We ran DFT-PBE on KNaTiF6 [F-43m] and found that its heat of formation is -3.24 eV atom⁻¹. We ran DFT (r2SCAN) on orthorhombic ordered AlP0.75As0.25 [Pmm2] and found that its heat of formation is -0.72 eV atom⁻¹. When orthorhombic Ga4As3Bi [Pmm2] is calculated with DFT-PBE, the heat of formation is -0.23 eV atom⁻¹. We ran DFT (LDA) on trigonal NaBSe2 [P3m1] and found that its heat of formation is -0.13 eV atom⁻¹. We ran DFT (r2SCAN) on orthorhombic Pt2NiSi6 [Immm] (remark: doubtful: it includes the strain energy of another functional's geometry) and found that its heat of formation is -0.38 eV atom⁻¹. We ran DFT-PBE on hexagonal ordered Ge1.5Sn1.5N4 [P-6] and found that its heat of formation is 0.21 eV atom⁻¹. When a two-dimensional (2D) nanosheet of HgSnS2 is calculated with PBE+SOC (remark: doubtful: it includes the strain energy of another functional's geometry), the heat of formation is -0.15 eV atom⁻¹. When trigonal RuIr2Ni [P3m1] is calculated with DFT-PBEsol, the heat of formation is 0.07 eV atom⁻¹.